DFT results

Crystal  Space group  Method  Remark  Result
F6 Mg1 V1  C2, No. 5  r2SCAN+U  -  E_f -3.32 eV per atom
Pd2GeSi  Pmn21  DFT-r2SCAN  -  average QTAIM atomic volume of Pd 16.9 Å³; average QTAIM atomic volume of Ge 15.1 Å³; average QTAIM atomic volume of Si 12.9 Å³
RbCeCuCl6  P-1  r2SCAN+rVV10  -  E_f -1.95 eV per atom
Mg3PdIn  C2/m  DFT-r2SCAN  metallic, and in good metals electrons carry most of the heat  B/G ratio 1.73; longitudinal sound velocity vL 4.67 km/s; transverse acoustic velocity 2.67 km/s; average sound velocity 2.96 km/s; TD 322 K; κph,min 0.74 W/m·K
Cu3 O4 P1  P-43m, No. 215  GW (G₀W₀@HSE06)  -  quasiparticle weight at the valence band maximum 0.74; quasiparticle weight at the conduction band minimum 0.83
Au5 Cu2 Pd2  P-1, No. 2  DFT-r2SCAN  -  elastic constant C45 -3.1 GPa; elastic constant C46 14.8 GPa; elastic constant C56 -0.2 GPa
L21 Ni2MnAl  -  DFT-r2SCAN  -  volume-normalised absorption cross-section of a small spherical particle in water over 400–700 nm 21 μm²/μm³; volume-normalised absorption cross-section of a small spherical particle in water over 700–1350 nm 10 μm²/μm³
Ca2 Co1 O4  Immm, No. 71  r2SCAN+U  -  reflectivity for light of wavelength 450 nm 22 %; reflectivity for light of wavelength 550 nm 25 %; reflectivity for light of wavelength 633 nm 26 %; reflectivity for light of wavelength 650 nm 25 %